α-cristobalite SiO2(101) with 4.9 single silanols per nm², C atom (in C6H19GaHfN3O2; bonded to 3 H and N; one of 6 alike) of the adsorbed product of the step Ga-O-H* + Hf(NMe2)4 → Ga-O-Hf(NMe2)3* + HNMe2 (earlier: GaMe3 binds at O-H and loses Me as CH4, then H2O replaces the grafted group's Me with OH, releasing CH4 (twice)), coverage 0.61 per nm² by r2SCAN on r2SCAN+rVV10 geometries (remark: the product may have lower forms) → net Bader charge of the carbon atom in the ground state 0.39 e, C Bader charge (core-hole state, incl. hole charge) -0.74 e, Bader electron gain ΔN of the adsorbate in response to core ionization (overestimates the transferred charge) 0.07, range (max − min) of C 1s shifts over like atoms in the initial-state approximation 0.42 eV